Calculated properties

At the LAK on r²SCAN geometries level, an O atom (bonded to 1 In, 1 Ga and 1 Zn; 3.55 Å from the defect) at interstitial H (charge -1; as a hydroxyl; nearest metals Ga at 2.5 Å, In at 2.6 Å, Zn at 2.8 Å, In at 3.0 Å and In at 3.1 Å) in low-density non-crystalline InGaZnO₄ (mass density 5.24 g/cm³) (remark: such values missed their lab check; a learned potential made the glass; metals trap two of the electrons, and in HSE06 such forms are almost never as stable as charge +1) shows a C_Q (e²qQ/h) of ¹⁷O of 5.44 MHz.